Simulation summary

α-cristobalite SiO2(101) surface with 4.9 single silanol groups per nm², band of the bend of CH bonded to two C and Ir (mixed with the twist of CH2 bonded to two C; the 3rd highest in wavenumber of 8 such; one mode per cell) at the reacting site after the step O-H* + Ir(EtCp)(cod) → O-Ir(cod)* + EtCpH (cod = 1,5-cyclooctadiene), 1.6 nm² supercell / GGA-PBEsol (remark: not checked against measurements; another conformer than in r2SCAN+rVV10; the product may have lower forms) / infrared intensity (per cell, field normal to the surface): 0.8 km/mol